DFT results

r²SCAN+rVV10 gives a surface Al atom (bonded to 3 N, and to O of the adsorbate; level with the adsorbate-free surface's top heavy atom) beside intact adsorbed MoO2Cl2 on clean AlN(10-10) (coverage 1.08 per nm²) (remark: partly dissociated, with a bond stretched by over 18%; at best metastable, as a reacted form is lower) a minimum bond distance r_min(Al–N) of 1.78 Å, a d_max(Al–N) of 1.90 Å and a distance from surface Al to the bonded O atom of the adsorbate of 1.84 Å.